{"formula": "La6MoO12", "sg": "R-3", "xc": "DFT-r2SCAN", "net magnetization [μ_B/atom]": 0.0}
{"formula": "ordered Mg0.75Zn0.25O", "sg": "I4/mmm", "case": "carriers: holes", "xc": "DFT-HSE06", "remark": "or more", "HSE06-calculated hole mass m_h along the highest-mass direction [m₀]": 50}
{"formula": "RuSi2", "sg": "Cmce", "xc": "r2SCAN+rVV10", "net magnetization [μ_B/atom]": 0.0}
{"formula": "AlNiLiBr6", "sg": "R3", "xc": "r2SCAN, with the LDA for the positron", "defect-free positron lifetime τ_bulk [ps]": 280}
{"formula": "Sr2Na3SbO6", "sg": "Fddd", "xc": "DFT-r2SCAN", "crystal density [g/cm3]": 4.64, "E_hull (compound itself excluded from the hull) [meV/atom]": 7, "cohesive energy E_c [eV per atom]": 4.40}
{"formula": "Au2Cu8IrNi14Co18", "sg": "R-3m", "xc": "DFT-r2SCAN", "volume [Å3/atom]": 11}
{"formula": "CaTi2O4", "sg": "Cmcm", "case": "neutral Ti vacancy", "xc": "r2SCAN+U", "change in total supercell magnetisation on introducing a vacancy [μB]": 0.00}
{"formula": "Cs3Pd2", "sg": "R-3", "case": "(11-23) surface", "xc": "DFT-r2SCAN", "remark": "perhaps lowered by a distortion", "E_surf [J/m²]": 0.1}
{"formula": "Zr2TlAsSe2", "sg": "P-3m1", "xc": "r2SCAN+rVV10", "crystal density [g/cm3]": 7.26, "E_hull (compound itself excluded from the hull) [meV/atom]": 17, "cohesive energy E_c [eV per atom]": 5.04, "density of states at the Fermi energy [per eV per atom]": 0.26}
{"formula": "Rh6Ba4O19", "sg": "I23", "case": "(100) slab, slab: large", "xc": "RPBE", "*OH adsorption energy ΔE from RPBE [eV]": 0.53, "*OOH adsorption energy ΔE from RPBE [eV]": 3.87, "RPBE adsorption energy difference (OH minus OOH) [eV]": -3.33}
{"formula": "AuTaTiB", "sg": "Cmcm", "xc": "DFT-PBEsol", "shear modulus [GPa]": 125, "Young's modulus of elasticity [GPa]": 316}
{"formula": "ordered CuSe0.25S0.75", "sg": "P4mm", "xc": "r2SCAN+rVV10", "E_f [eV per atom]": -0.1}